Simulation summary

DD-r2SCANH predicts that substitutional gold on the magnesium site in H5MgRb3 in I4/mcm (1 in 4) (remark: doubtful) has a computed widest band gap in the vicinity of the Fermi level of 2.554 eV.

PBEsol+D3(BJ) predicts that neutral antisite bismuth on the sodium sublattice (site 1 of 2) in BiInNa2Se4 in P2/m (32-atom cell) has a computed widest band gap in the vicinity of the Fermi level of 0.675 eV.